Computed values

bare Cu(111), reaction Hf(MeCp)2Me(OMe) → Hf(MeCp)2(OMe)* + Me* (Hf(MeCp)2Me(OMe) = methoxo(methyl)bis(methylcyclopentadienyl)hafnium) at a full inhibitor layer of butanethiol (bound by BuSH → C4H9S* + ½ H2; 6.1 per nm²), less one molecule per cell,, 1.48 nm² cell by r²SCAN+rVV10 (remark: a surface atom is drawn up, over an unknown barrier; an unconfirmed saddle) => Bader charge of the reacting Cu atom at the transition state 0.20 e, Bader charge of the reacting Hf atom at the transition state 2.16 e, Bader charge of the reacting C atom at the transition state -0.39 e